Crystal  Symmetry  Method  Remark  E_form [eV per atom]
Pd4Ge  Cmmm  DFT (LDA)  doubtful: it includes the strain energy of another functional's geometry  -0.31
hexagonal TiSiC2  No. 186  r2SCAN+rVV10  doubtful: it includes the strain energy of another functional's geometry  -0.25
CsRbHOI  Cm  SevenNet-l3i5 (machine-learned potential)  -  -1.41
BeCd4SSe4  Imm2  DFT-HSE06  doubtful: it includes the strain energy of another functional's geometry  -0.73
tetragonal BaRhGe3  No. 107  WC  doubtful: it includes the strain energy of another functional's geometry  -0.62
K2OsO2Br2Cl2  Fmmm  DFT-PBEsol  -  -1.25
orthorhombic ordered Cd0.5Zn0.5Te  No. 26  DFT-HSE06  -  -0.60
trigonal Ta3Mo3Al2C4  No. 164  DFT-PBEsol  -  -0.37
orthorhombic Hg4MnSe2Te3  No. 44  PET-OMat-S (machine-learned potential)  not the ground state  -0.16
hexagonal FeNiSb  No. 189  SevenNet-0 (machine-learned potential)  not the ground state  0.10
rhombohedral PbZn3S2Te2  No. 160  DFT-r2SCAN  -  -0.59
tetragonal La2RuAgC  No. 123  DFT-PBEsol  -  -0.23
tetragonal CaAl4  No. 139  DFT (LDA)  -  -0.21
trigonal Al3P2As  No. 156  PET-OMat-S (machine-learned potential)  -  -0.57
orthorhombic ordered GaAs0.8P0.2  No. 44  r2SCAN+D3(BJ)  -  -0.46
rhombohedral CoPt2NiSi2  No. 160  r2SCAN+rVV10  -  -0.47
TiNbNi2Zn2  P-3m1  DFT-HSE06  -  -0.25
tetragonal RuPt2Cd  No. 123  DFT-HSE06  doubtful: it includes the strain energy of another functional's geometry  -0.14
InSc3SeTe5  R3m  r2SCAN+D3(BJ)  -  -1.19
rhombohedral Hf2PdAl3  No. 166  DFT-PBEsol  -  -0.64
rhombohedral RbNa4AuP2  No. 166  DFT-r2SCAN  -  -0.53
C2GeSi2  R-3m  optB86b-vdW  doubtful: it includes the strain energy of another functional's geometry  0.85
tetragonal Ti2GaSb3  No. 115  DFT-HSE06  doubtful: it includes the strain energy of another functional's geometry  -0.44
tetragonal Hf2PtH2  No. 139  r2SCAN+SOC  -  -0.73